Computed values

Crystal & Space group & Case & Method & Remark & Result \\
\hline
(010) orthorhombic Cs$_{2}$AgNbS$_{4}$ surface & Fddd & 10.6 Å film & r²SCAN & - & calculated band gap 1.72 eV \\
(010) monoclinic Zr$_{2}$Mo$_{3}$Si$_{4}$ surface & P2$_{1}$/c & 13.4 Å film & r²SCAN+SOC & - & work function 3.67 eV \\
(100) triclinic BaSiTe$_{3}$ surface & P$\bar{1}$ & 16.9 Å film & PBEsol+D3(BJ) & - & calculated smallest direct gap 1.145 eV \\
(100) orthorhombic InAl$_{2}$AsSb$_{2}$ surface & Imm2 & 10.8 Å film & HSE06 & - & calculated smallest direct gap 1.630 eV \\
Pt$_{3}$Cu & - & (110)-oriented film, about 10 Å thick ({100} on the underlying cubic axes), with Pd for the outermost Pt & HSE06 & - & density of states within about 0.2 eV of the Fermi level 0.806 states/eV per atom \\
monoclinic Pd$_{6}$ZnIn$_{5}$ & C2/m & - & GGA-PBEsol & doubtful: it relaxed to a cell whose proportions differ from the given one's by over 8% & elastic Debye temperature 237.1 K \\
rhombohedral Sr$_{3}$Sc$_{4}$O$_{9}$ & R3 & K$_{Sr}$ center (site 3 of 3), 1 in 6 & HSE06 & doubtful: it includes the strain energy of another functional's geometry & substitution energy 4.89 eV \\
(010) monoclinic Cd$_{3}$ZnSe$_{3}$Te surface & Cm & 4.3 Å film & HSE06 & - & surface energy 0.20 J/m2 \\
(10$\bar{1}$0) rhombohedral AgSnCl$_{3}$ surface & R$\bar{3}$ & 4.1 Å film & r²SCAN+rVV10 & - & calculated band gap 3.55 eV \\
(001) tetragonal Ta$_{2}$W$_{3}$ surface & P4/mmm & 8.0 Å film & r²SCAN & - & density of states within about 0.2 eV of the Fermi level 1.396 states/eV per atom \\
tetragonal IrCuO$_{4}$ & I4$_{1}$md & neutral Vac$_{O}$ center (next to 1 Cu and 2 Ir), 24-atom cell, from the pure elements & MACE-MPA-0 (machine-learned potential) & - & formation energy 2.38 eV \\
(100) orthorhombic Zr$_{5}$FePt$_{2}$ surface & Pbam & 10.7 Å film & LDA & - & density of states within about 0.2 eV of the Fermi level 0.839 states/eV per atom \\
(100) tetragonal SnGe$_{4}$Si surface & I$\bar{4}$m2 & 4.1 Å film, hydrogen-capped & HSE06 & - & ionization potential 5.09 eV \\
(110) tetragonal RhNi$_{4}$ surface & I4/m & 4.0 Å film & GGA-PBEsol & - & density of states within about 0.2 eV of the Fermi level 2.070 states/eV per atom; spin polarisation near the Fermi level -62.55 %; largest spin moment on one atom 0.859 μB \\
(11$\bar{2}$0) rhombohedral Ti$_{2}$VMoC$_{4}$ surface & R3m & 4.5 Å film & r²SCAN+SOC & - & work function 4.12 eV \\
MnTeMoO$_{6}$ & - & neutral Vac$_{O}$ center (site 3 of 3) in a sheet, 36-atom cell & r²SCAN & doubtful & ionization potential 5.94 eV \\
triclinic MgCd$_{3}$Ti$_{4}$N$_{8}$ & P1 & - & HSE06 & doubtful: the cell and its end members may not have kept one structure & energy of mixing from CdTiN2 and MgTiN2 in the Pna21 structure 13.07 meV/atom \\
triclinic La$_{2}$ZnO$_{4}$ & P$\bar{1}$ & Se$_{O}$ center (site 4 of 4), 1 in 16 & RS-DDH & - & calculated widest gap near the Fermi level 4.790 eV; calculated gap between filled and empty levels 4.790 eV \\
4Hb-tantalum(IV) sulfide & - & Te$_{Ta}$ center (site 1 of 2), 25% Te & LDA & - & density of states within about 0.4 eV of the Fermi level 0.487 states/eV per atom \\
(001) monoclinic Ca$_{4}$PtAu surface & C2/c & 10.9 Å film & GGA-PBEsol & - & density of states within about 0.2 eV of the Fermi level 0.648 states/eV per atom \\
monoclinic Ga$_{2}$PAs & P2$_{1}$/m & - & GGA-PBEsol & - & volume 21.5 Å³/atom \\
trigonal Sc$_{2}$Ir$_{3}$Ga & P$\bar{3}$m1 & In$_{Ga}$ center, 1 in 6 & r²SCAN & - & substitution energy 0.56 eV \\
tetragonal Au$_{15}$AgIn$_{4}$ & P4/mmm & neutral Vac$_{In}$ center (site 2 of 2), 40-atom cell & AM05 & - & density of states within about 0.4 eV of the Fermi level 0.328 states/eV per atom \\
orthorhombic Sn$_{3}$Si$_{4}$Ge$_{7}$ & Imm2 & Pb$_{Si}$ center (site 4 of 4), 1 in 8 & GGA-PBEsol & - & substitution energy 0.61 eV \\